DFT results

Q: What does r2SCAN+rVV10 give for a surface Si atom (bonded to O and 2 Si, and to O of the adsorbate; 1.4 Å below the adsorbate-free surface's top heavy atom) beside reacted MoO2Cl2 (split into Cl2MoO (on O) and O (on Si)) on Si(111) slab with every first-layer Si terminated by a single OH (θ = 0.87 nm⁻²) (remark: an idealized termination; other products may be lower)?
A: The bond length Si-O is 1.65 Å, the bond length Si-Si is 2.32 Å and the bond length Si-O (to the adsorbate) is 1.68 Å.

Task: estimate the r2SCAN+rVV10 result for a surface Si atom (bonded to O, Si and Ge, and to O of the adsorbate; 1.4 Å below the adsorbate-free surface's top heavy atom) beside reacted RuO4 (split into O2Ru (on Ge and Si), O (on Si) and O (on Ge and Si)) on Si0.5Ge0.5(100) with all dimers as OH–Si–Ge–H, alternating in orientation along the row (θ = 0.82 nm⁻²) (remark: one random arrangement of the alloy; other products may be lower).
Answer: bond length Si-O 1.64 Å, bond length Si-Si 2.37 Å, bond length Si-Ge 2.37 Å and bond length Si-O (to the adsorbate) 1.63 Å